Simulation summary

At the transition-state theory on optB88-vdW//r2SCAN+rVV10 level, the reaction O-H* + MoOCl4 → O-MoOCl3* + HCl on aminated m-HfO2(001) slab carrying bridge-bonded NH2 (3.8 nm⁻²) and bridge-bonded OH (3.8 nm⁻²) (at a gas pressure of 10 Pa, in a 1.06 nm² simulation cell) (remark: r2SCAN+rVV10 missed its lab check on sticking probabilities; a higher saddle may lie on the way; an unconfirmed saddle; from a constrained structure, not a true saddle; the slab has a lower form; with estimated vibrations) shows a log10 of the net rate per site in s⁻¹ at 150 °C, ignoring competing reactions of 4.2, a log10 of the net rate per site in s⁻¹ at 250 °C, ignoring competing reactions of 4.1, a log10 of the net rate per site in s⁻¹ at 350 °C, ignoring competing reactions of 4.0 and a log10 of the net rate per site in s⁻¹ at 450 °C, ignoring competing reactions of 3.9.

At the transition-state theory on r2SCAN+rVV10 level, the reaction [C4H9S]* + RuCpEt(CO)2 → [C4H9S]Ru(C5H5)Et(CO)* + CO (RuCpEt(CO)2 = dicarbonyl(cyclopentadienyl)(ethyl)ruthenium) at a full inhibitor layer of butanethiol (bound by BuSH → C4H9S* + ½ H2; 5.6 per nm²), less one molecule per cell, on pristine TiN(100) (at a gas pressure of 10 Pa, in a 1.78 nm² simulation cell) (remark: not checked against measurements; a higher saddle may lie on the way; from a constrained structure, not a true saddle; the reference layer relaxed to a lower form; with estimated vibrations) shows a log10 of the reaction probability per surface collision at 250 °C of -33.6.

At the HSE06-D3(BJ)//r2SCAN+rVV10 level, the reaction O-H* + HfCl4 → O-HfCl3* + HCl at a full inhibitor layer of (dimethylamino)dimethyl(3,3,3-trifluoropropyl)silane (bound by SiMe2(C2H4CF3)(NMe2) + H* → SiC5H10F3* + C2H7N; 2.1 per nm²), less one molecule per cell, on amorphous SiO2 with 4.1 OH per nm² (1.45 nm² cell) (remark: not checked against measurements; one patch of a glass that a learned potential made; the slab has a lower form) shows a ΔETS (vs. separated reactants) of -0.37 eV, a ΔE‡ (from the adsorbed state) of 0.62 eV, a change in transition-state energy due to the inhibitor (inhibited − uninhibited, most favorable site on each) of 0.36 eV, an E(adsorbed products) − E(separated reactants) of -0.75 eV and a ΔE, separated reactants → separated products of -0.35 eV.

According to transition-state theory on optB88-vdW//r2SCAN+rVV10, the reaction [C6H6N]H* + Ru(EtCp)2 → [C6H6N]Ru(EtCp)* + EtCpH (Ru(EtCp)2 = bis(ethylcyclopentadienyl)ruthenium) at a full inhibitor layer of aniline (bound by aniline → C6H6N* + ½ H2; 4.0 per nm²), less one molecule per cell, on Ru(0001) with a (2×2) overlayer of 0.25 ML O in hcp hollow sites (at a gas pressure of 10 Pa, in a 1.76 nm² simulation cell) (remark: not checked against measurements; with estimated vibrations) has a log10(k/s⁻¹) from the adsorbed state at 250 °C of -6.6.